Calculated properties

We ran scalar-relativistic ωB97M-V on a pair of neutral Mg and Ge atoms in vacuum (lowest state found, head-on (180° c.m. scattering), c.m. energies) (remark: not checked against measurements) and found that its closest-approach distance at 1000 eV is 0.4558 Å and its closest-approach distance at 3000 eV is 0.3018 Å.
We ran scalar-relativistic PBE0 on an isolated pair of neutral Kr and Cs atoms (lowest electronic state found, head-on collision, by centre-of-mass energy) (remark: not checked against measurements) and found that its closest-approach distance at 1000 eV is 0.697 Å and its closest-approach distance at 3000 eV is 0.4889 Å.
We ran scalar-relativistic CCSD(T) on a pair of neutral Mg and Rb atoms in vacuum (lowest state found, head-on (180° c.m. scattering), c.m. energies) (remark: not checked against measurements) and found that its closest-approach distance at 1000 eV is 0.4885 Å and its closest-approach distance at 3000 eV is 0.3181 Å.
We ran scalar-relativistic Hartree-Fock on a pair of neutral Na and La atoms in vacuum (lowest state found, head-on (180° c.m. scattering), c.m. energies) (remark: not checked against measurements) and found that its closest-approach distance at 1 eV is 2.569 Å, its closest-approach distance at 3 eV is 2.158 Å, its closest-approach distance at 10 eV is 1.747 Å, its closest-approach distance at 30 eV is 1.400 Å, its closest-approach distance at 100 eV is 1.023 Å and its closest-approach distance at 300 eV is 0.768 Å.
We ran scalar-relativistic MP2 on a pair of neutral He and Si atoms in vacuum (lowest state found, head-on (180° c.m. scattering), c.m. energies) (remark: not checked against measurements) and found that its closest-approach distance at 1000 eV is 0.1648 Å and its closest-approach distance at 3000 eV is 0.0822 Å.
When a pair of neutral N and As atoms in vacuum (lowest state found, head-on (180° c.m. scattering), c.m. energies) is calculated with scalar-relativistic LDA (remark: not checked against measurements), the closest-approach distance at 1 eV is 1.239 Å, the closest-approach distance at 3 eV is 1.208 Å, the closest-approach distance at 10 eV is 1.128 Å, the closest-approach distance at 30 eV is 0.997 Å, the closest-approach distance at 100 eV is 0.793 Å and the closest-approach distance at 300 eV is 0.578 Å.
When a pair of neutral Kr and Zr atoms in vacuum (lowest state found, head-on (180° c.m. scattering), c.m. energies) is calculated with scalar-relativistic MP2 (remark: not checked against measurements), the closest-approach distance at 1 eV is 2.431 Å, the closest-approach distance at 3 eV is 2.124 Å, the closest-approach distance at 10 eV is 1.796 Å, the closest-approach distance at 30 eV is 1.495 Å, the closest-approach distance at 100 eV is 1.175 Å and the closest-approach distance at 300 eV is 0.894 Å.
We ran scalar-relativistic ωB97M-V on a pair of neutral Nb and Sb atoms in vacuum (lowest state found, head-on (180° c.m. scattering), c.m. energies) (remark: not checked against measurements) and found that its closest-approach distance at 1 eV is 2.029 Å, its closest-approach distance at 3 eV is 1.940 Å, its closest-approach distance at 10 eV is 1.762 Å, its closest-approach distance at 30 eV is 1.524 Å, its closest-approach distance at 100 eV is 1.224 Å and its closest-approach distance at 300 eV is 0.951 Å.
When a pair of neutral Ba and Os atoms in vacuum (lowest state found, head-on (180° c.m. scattering), c.m. energies) is calculated with scalar-relativistic r2SCAN (remark: not checked against measurements; lacks spin-orbit coupling, which matters here), the closest-approach distance at 1 eV is 1.884 Å, the closest-approach distance at 3 eV is 1.818 Å, the closest-approach distance at 10 eV is 1.676 Å, the closest-approach distance at 30 eV is 1.491 Å and the closest-approach distance at 100 eV is 1.249 Å.
When a pair of neutral Cs and La atoms in vacuum (lowest state found, head-on (180° c.m. scattering), c.m. energies) is calculated with scalar-relativistic MP2 (remark: not checked against measurements), the closest-approach distance at 3 eV is 2.394 Å, the closest-approach distance at 10 eV is 2.075 Å, the closest-approach distance at 30 eV is 1.748 Å, the closest-approach distance at 100 eV is 1.383 Å and the closest-approach distance at 300 eV is 1.046 Å.
We ran scalar-relativistic MP2 on a pair of neutral V and Co atoms in vacuum (lowest state found, head-on (180° c.m. scattering), c.m. energies) (remark: not checked against measurements; less sure, as one determinant describes the pair poorly) and found that its closest-approach distance at 3000 eV is 0.3497 Å.
We ran scalar-relativistic Hartree-Fock on a pair of neutral Sc and La atoms in vacuum (lowest state found, head-on (180° c.m. scattering), c.m. energies) (remark: not checked against measurements) and found that its closest-approach distance at 3000 eV is 0.4294 Å.